Simulation summary

HSE06 run on near-interface oxygen vacancy in a-ZrO2/a-SiO2, a-SiO2 side, 1.4 Å from interface 2, local coordination 2 Si + 1 Zr (remark: one site in one model; this method missed its lab check) finished: isotropic Zr-91 hyperfine coupling of the atom with the most spin (charge state -1) = 49.2 MHz